Calculated properties

Er₄Mn₃Ga₈Ge₈ (space group P4/mmm, tetragonal) was studied in GGA-PBE, where its unit cell dimension a equals 6.096 Å and its lattice parameter c equals 11.01 Å.
Within LDA, Bi₄PO₄I (space group C2/m, monoclinic) is found to have a computed VBM–CBM gap of 0.31 eV.